First-principles data

Compound & System & Theory & Remark & Electric quadrupole interaction constant C_Q(⁶⁷Zn) [MHz] \\
\hline
amorphous InGaZnO$_4$ (a-InGaZnO$_4$) & Zn atom (bonded to 4 O; to 5 O without the defect; 3.88 Å from the defect) at an O vacancy (charge +2; the missing O was bonded to 1 In, 1 Ga and 1 Zn; nearest metals In at 2.2 Å, Ga at 2.4 Å, Zn at 2.7 Å, Zn at 2.8 Å and In at 3.2 Å) & LAK on r2SCAN geometries & such values missed their lab check; a learned potential made the glass & 32.1 \\